When Mg3CdZn4S8 in P3m1, trigonal is calculated with SOGGA, the calculated widest band gap in the vicinity of the Fermi level is 1.659 eV and the calculated gap between the highest occupied and lowest unoccupied levels is 1.659 eV. We ran r2SCAN on Mg3CdZn2O6 in Pmm2, orthorhombic and found that its calculated widest band gap in the vicinity of the Fermi level is 1.617 eV and its calculated gap between the highest occupied and lowest unoccupied levels is 1.617 eV. When Fe incorporated on the Mn sublattice in Y2ZnMnO6 in C2/m, monoclinic (substituted fraction x = 1/4) is calculated with r²SCAN+rVV10 (remark: doubtful), the calculated widest band gap in the vicinity of the Fermi level is 0.699 eV. We ran HSE06 on a neutral C vacancy (site 1 of 2) in NaC2O2 in P21/c, monoclinic (40-atom host supercell) and found that its calculated widest band gap in the vicinity of the Fermi level is 2.830 eV and its calculated gap between the highest occupied and lowest unoccupied levels is 2.830 eV. When undoped GeO2 (hexagonal, quartz type, P3121) is measured, the band gap is 6.6 eV. We ran HSE06 on Se incorporated on the O sublattice in α-quartz GeO2 (Se doping level: 2.08%) and found that its calculated widest band gap in the vicinity of the Fermi level is 3.504 eV and its calculated gap between the highest occupied and lowest unoccupied levels is 3.504 eV. When a neutral As antisite on the In site (site 2 of 4) in In4Al3P3As4 in P1, triclinic (42-atom host supercell) is calculated with HISS, the calculated widest band gap in the vicinity of the Fermi level is 1.049 eV and the calculated gap between the highest occupied and lowest unoccupied levels is 1.049 eV. We ran HSE06 on vanadium incorporated on the Mn sublattice in MnI4 in P-1, triclinic (substituted fraction x = 1/6) (remark: doubtful) and found that its calculated widest band gap in the vicinity of the Fermi level is 0.274 eV and its calculated gap between the highest occupied and lowest unoccupied levels is 0.274 eV. Experimentally, undoped HfO2 (phase not stated) has a band gap of 5.8 eV. When Er substituting for Hf in HfO2 in P42/nmc (1 in 8) is calculated with DD-r²SCANH, the calculated widest band gap in the vicinity of the Fermi level is 3.356 eV, the calculated gap between the highest occupied and lowest unoccupied levels is 1.560 eV, the net magnetic moment of the simulation cell (spin only) is 4 Bohr magnetons and the maximum local spin moment is 3.419 Bohr magnetons.